DFT results

Task: estimate the r2SCAN-L result for C12H16HgN2S8 (C2/m).
Answer: calculated band gap 1.36 eV

Task: estimate the DFT-HSE06 result for Cd3SeTe2 (I-4m2).
Answer: calculated band gap 1.44 eV

Q: What does AM05 give for MgB2S4 (I4/m)?
A: The calculated band gap is 2.14 eV.

Q: What does PBE0 give for ordered Mo0.25W0.75Te2 (Imm2) (+2% biaxial (010) strain at constant perpendicular cell length)?
A: The calculated band gap is 1.72 eV.

Task: estimate the DFT-HSE06 result for Mg2Hg5STe6 (Cm).
Answer: calculated band gap 0.67 eV

Q: What does DFT-PBEsol give for Y5S7 (C2/m)?
A: The calculated band gap is 0.00 eV.

Q: What does rMS-RPBEl give for Y3Ta2N5O2 (I4/mmm) (pressure: 10 GPa)?
A: The calculated band gap is 0.47 eV.

Q: What does HSE12s give for ScCo2Sn (P4/mmm) (P4/mmm-type order, 33% pairs of dissimilar atoms)?
A: The calculated band gap is 0.00 eV.

Q: What does r2SCAN+rVV10 give for Cr3AgSe8 (C2/m) (ferromagnetic (010) planes stacked antiferromagnetically)?
A: The calculated band gap is 0.00 eV.

Q: What does GW (G0W0@PBE) give for CaZn2O3 (I-4m2)?
A: The calculated band gap is 2.78 eV.

Task: estimate the HSE06@PBE result for K3SeO4F (I4/mcm).
Answer: calculated band gap 6.15 eV

Q: What does HSE12 give for U2SbN2 (P-3m1)?
A: The calculated band gap is 0.00 eV.

Q: What does PBEsol+D3(BJ) give for C2H2Cl4 (P21/c)?
A: The calculated band gap is 5.20 eV.

Task: estimate the HSE06+D3 result for carbon monoxide (CO) (Pnma) (pressure: 2 GPa).
Answer: calculated band gap 6.71 eV

Task: estimate the DFT-r2SCAN result for KYHfTiO6 (F-43m) (pressure: 2 GPa).
Answer: calculated band gap 2.77 eV

Q: What does DFT-PBEsol give for Ti2SiGe (C2/m) (+1% biaxial strain in the (100) plane, other dimensions held)?
A: The calculated band gap is 0.00 eV.